According to Boltzmann equation in r2SCAN+U, triclinic Ge1 Ni1 O7 Si2 (P1, No. 1) (temperature: 300) has a mean width of the phonons, as a share of their frequency, at 300 K by the Boltzmann equation in r2SCAN+U of 1.30 % and a share of the lattice thermal conductivity that is tunnelling between modes at 300 K by the Boltzmann equation in r2SCAN+U of 3.00 %.